low-density a-InGaZnO₄ (ρ = 5.24 g/cm³), 24 In atoms, defect-free, quenched sample 7; r²SCAN (remark: such values missed their lab check, which had only other elements; a learned potential made the glass); mean size of the quadrupole coupling C_Q of ¹¹⁵In (over all) 206 MHz; mean size of the quadrupole coupling C_Q of ¹¹⁵In (over the 4 bonded to 4 O) 282 MHz; mean size of the quadrupole coupling C_Q of ¹¹⁵In (over the 14 bonded to 5 O) 195 MHz; mean size of the quadrupole coupling C_Q of ¹¹⁵In (over the 6 bonded to 6 O) 182 MHz
amorphous oxide of In and Zn in the atomic ratio 5:1, 60 In atoms, defect-free, quenched sample 2; r²SCAN (remark: such values missed their lab check, which had only other elements; a learned potential made the glass); mean size of the quadrupole coupling C_Q of ¹¹⁵In (over all) 199 MHz; mean size of the quadrupole coupling C_Q of ¹¹⁵In (over the 31 bonded to 5 O) 208 MHz; mean size of the quadrupole coupling C_Q of ¹¹⁵In (over the 28 bonded to 6 O) 192 MHz
amorphous In-Zn oxide (In:Zn = 2:1), 48 In atoms, defect-free, quenched sample 1; r2SCAN with semicore states (remark: such values missed their lab check, which had only other elements; a learned potential made the glass); mean size of the quadrupole coupling C_Q of ¹¹⁵In (over all) 240 MHz; mean size of the quadrupole coupling C_Q of ¹¹⁵In (over the 3 bonded to 4 O) 296 MHz; mean size of the quadrupole coupling C_Q of ¹¹⁵In (over the 19 bonded to 5 O) 270 MHz; mean size of the quadrupole coupling C_Q of ¹¹⁵In (over the 26 bonded to 6 O) 211 MHz
amorphous indium gallium zinc oxide with an atomic ratio of In:Ga:Zn = 2:1:1, 36 In atoms, defect-free, quenched sample 2; r²SCAN (remark: such values missed their lab check, which had only other elements; a learned potential made the glass); mean size of the quadrupole coupling C_Q of ¹¹⁵In (over all) 195 MHz; mean size of the quadrupole coupling C_Q of ¹¹⁵In (over the 16 bonded to 5 O) 205 MHz; mean size of the quadrupole coupling C_Q of ¹¹⁵In (over the 18 bonded to 6 O) 183 MHz